{"compound": "Rb2BrCl5", "space_group": "R-3m, No. 166", "method": "r2SCAN+rVV10", "shear modulus of elasticity [GPa]": 8, "Young modulus [GPa]": 21}
{"compound": "Ba3CdCo2O6", "space_group": "C2, No. 5", "method": "r2SCAN+U", "shear modulus of elasticity [GPa]": 27, "Young modulus [GPa]": 74}
{"compound": "PtVO4", "space_group": "P-421m, No. 113", "method": "r2SCAN+U", "shear modulus of elasticity [GPa]": 108, "Young modulus [GPa]": 285}
{"compound": "cubic SrTiO3", "space_group": "Pm-3m, No. 221", "method": "r2SCAN", "shear modulus of elasticity [GPa]": 122, "Young modulus [GPa]": 302, "experiment": "shear modulus 115 GPa, Young's modulus 267 GPa"}
{"compound": "PbCu2O2", "space_group": "C2/c, No. 15", "method": "r2SCAN+U", "shear modulus of elasticity [GPa]": 20, "Young modulus [GPa]": 53}
{"compound": "MnRhZr2Te2", "space_group": "P-4m2, No. 115", "method": "r2SCAN+rVV10", "shear modulus of elasticity [GPa]": 68, "Young modulus [GPa]": 176}
{"compound": "MgIr2O6", "space_group": "P321, No. 150", "method": "r2SCAN", "shear modulus of elasticity [GPa]": 115, "Young modulus [GPa]": 296}
{"compound": "BaAu12", "space_group": "Fm-3c, No. 226", "method": "r2SCAN", "shear modulus of elasticity [GPa]": 22, "Young modulus [GPa]": 62}
{"compound": "Si(BO3)F", "space_group": "R3, No. 146", "method": "r2SCAN", "shear modulus of elasticity [GPa]": 15, "Young modulus [GPa]": 36}
{"compound": "CoZn3", "space_group": "P63/mmc, No. 194", "method": "r2SCAN", "shear modulus of elasticity [GPa]": 56, "Young modulus [GPa]": 146}
{"compound": "GeSe", "space_group": "R-3m, No. 166", "method": "r2SCAN+rVV10", "shear modulus of elasticity [GPa]": 22, "Young modulus [GPa]": 54}
{"compound": "tetragonal γ-LiAlO2", "method": "r2SCAN", "shear modulus of elasticity [GPa]": 55, "Young modulus [GPa]": 139}